{"formula": "clean amorphous InGaZnO4 surface", "case": "etch step HF(g) → F (on 1 Ga) + H (on 1 O) (HF splitting its H-F bond, starting over Ga and O), periodic surface cell, 1.16 nm² in area", "xc": "rev-vdW-DF2//r²SCAN+rVV10", "remark": "not checked against measurements; one patch of a glass that a learned potential made; other bonds change too", "energy of the same dissociation (from the separated reactants to its lowest product found, which may be bonded otherwise than in the equation) [eV]": -1.49}